compound, symmetry, functional, r2SCAN gap with the coupling [eV], experiment
Cs2AgNbO4, I-4, r2SCAN with spin–orbit coupling, 2.90, -
RbV2AsO8, P-3, r2SCAN with spin–orbit coupling, 3.02, -
BaCaSiO4, P2_1/m, r2SCAN with spin–orbit coupling, 5.28, -
YCuGeSe3, Cmcm, r2SCAN with spin–orbit coupling, 0.50, -
sodium magnesium scandium chloride (NaMgScCl6), P-31c, r2SCAN with spin–orbit coupling, 4.39, -
Li2SO4·H2O, P2_1, r2SCAN with spin–orbit coupling, 6.48, -
TlSr2Nb3O10, P4/mmm, r2SCAN with spin–orbit coupling, 1.96, -
CsLuGeSe3, P2_1/m, r2SCAN with spin–orbit coupling, 1.21, -
BeSb2F12, P1, r2SCAN with spin–orbit coupling, 5.47, -
Y2ZnTe4, Pnma, r2SCAN with spin–orbit coupling, 1.02, -
Li3AsSe4, Pmn2_1, r2SCAN with spin–orbit coupling, 1.67, -
Cu(C4H4N2)(SCN), P21, r2SCAN with spin–orbit coupling, 1.47, -
CaMgSi2O6 diopside, -, r2SCAN with spin–orbit coupling, 5.96, -
C11H18F3NO3, P21/m, r2SCAN with spin–orbit coupling, 4.17, -
CsSi3As3, Pbam, r2SCAN with spin–orbit coupling, 1.51, -
AgSbS2, P2_1/m, r2SCAN with spin–orbit coupling, 1.02, AgSbS2 (phase not stated): band gap = 1.72 eV